## H6 K2 Li1 N3 [P42/m]
r2SCAN results
E(VB) − E(VB−1): 0.00 eV

## intermetallic Fe4Al3 [I4/mmm]
r2SCAN results
real permittivity ε′ at 633 nm: -4.3
imaginary part of the relative permittivity at 633 nm: 18

## NaBa3TaS6 [R-3c]
r²SCAN+rVV10 results
average net Bader charge per Na atom: 0.86 e
average net Bader charge per Ba atom: 1.49 e
average net Bader charge per Ta atom: 2.27 e
average net Bader charge per S atom: -1.27 e

## intermetallic Fe4NiPd2Pt2 [C2/m]
r2SCAN results
magnitude of the Fe spin magnetic moment with spin-orbit coupling: 3.22 μB
magnitude of the Ni spin magnetic moment with spin-orbit coupling: 0.91 μB
magnitude of the Pd spin magnetic moment with spin-orbit coupling: 0.31 μB
magnitude of the Pt spin magnetic moment with spin-orbit coupling: 0.41 μB
net spin moment with SOC: 14.67 μB per formula unit

## CaMnB4 (calcium manganese boride) [Cmmm]
r2SCAN results
interband ε2 at 0.5 eV: 18
interband ε2 at 0.75 eV: 19
interband ε2 at 1 eV: 10
interband ε2 at 1.25 eV: 13
interband ε2 at 1.5 eV: 15
interband ε2 at 2 eV: 21

## Mg3HgCl8 [R-3m]
r²SCAN+rVV10 results
average net Bader charge per Mg atom: 1.74 e
average net Bader charge per Hg atom: 0.94 e
average net Bader charge per Cl atom: -0.77 e

## intermetallic Sc5MgZr4 [P4/mmm]
r2SCAN results
resistivity × MFP, worst axis: 79.1 ×10⁻¹⁶ Ω m²

## KLuSe2 [R-3m]
r²SCAN+rVV10 results
electron effective mass in the ab plane: 0.43 m_0
me* along c: 0.71 m_0

## Rb2KHg2Cl7 (rubidium potassium mercury chloride) [I4/mmm]
r²SCAN+rVV10 results
E_f: -1.6 eV atom⁻¹

## Hf6GaP2 (hafnium gallium phosphide) [P-62m]
r2SCAN results
modulus of rigidity (G): 85.6 GPa
elastic modulus (E): 215 GPa
Poisson coefficient: 0.26
density: 12 g/cm³
K: 147 GPa
universal anisotropy: 0.10

## Y3CrO6 (yttrium chromium oxide) [R-3]
r²SCAN+U shifted to the HSE06 gap results
n(0): 1.93
electronic part of the relative permittivity (εel): 3.71
real part of the complex refractive index at 589 nm: 1.96
birefringence in the long-wavelength limit: 0.020
birefringence at a wavelength of 589 nm: 0.021
Abbe number: 44

## intermetallic Zr2Fe3Ru [P63/mmc], 99Ru Mössbauer spectrum
r2SCAN results
isomer shift at Ru nuclei with respect to a metallic Ru absorber: 0.14 mm/s
eQV_zz(Ru): -0.44 mm/s
Vzz(Ru): -5.71 ×10²¹ V/m²
EFG asymmetry parameter η at the Ru site: 0.00

## intermetallic YCo2Ga [Pmma]
r2SCAN results
number of electrons in occupied 4d states per Y atom: 2.2
normalized first moment of the occupied Y 4d projected density of states about EF: -2.55 eV
number of electrons in occupied 3d states per Co atom: 7.7
normalized first moment of the occupied Co 3d projected density of states about EF: -2.82 eV
number of electrons in occupied 4s states per Ga atom: 1.2
normalized first moment of the occupied Ga 4s projected density of states about EF: -6.87 eV

## O12 S3 Sn1 Zn1 [R3c]
r²SCAN+SOC results
r2SCAN band gap with spin-orbit coupling: 3.43 eV

## Li2TlMnBr6 (lithium thallium manganese bromide) [R-3]
r²SCAN+U+rVV10 results
electron effective mass in the ab plane: 0.97 m_0
me* along c: 16 m_0

## CrPd6Sb [P4/mmm]
r2SCAN results
unscreened plasma frequency: 3.21 eV
RMS Fermi velocity: 2.96 ×10⁵ m/s
product of resistivity and mean free path: 16.2 ×10⁻¹⁶ Ω m²
smallest intraband plasma frequency: 2.98 eV
ωp,max: 3.63 eV
resistivity × MFP along the best axis: 12.6 ×10⁻¹⁶ Ω m²